Calculated properties

- Au2GeO3 (Cmc21): r2SCAN (remark: without scattering by electrons) lattice thermal conductivity along a at 300 K by the Boltzmann equation in r2SCAN 4.71 W/(m K), lattice thermal conductivity along b at 300 K by the Boltzmann equation in r2SCAN 3.05 W/(m K), lattice thermal conductivity along c at 300 K by the Boltzmann equation in r2SCAN 4.79 W/(m K), mean lattice thermal conductivity with one isotope of each element at 300 K by the Boltzmann equation in r2SCAN 4.19 W/(m K), lattice thermal conductivity in its best direction at 300 K by the Boltzmann equation in r2SCAN 4.79 W/(m K)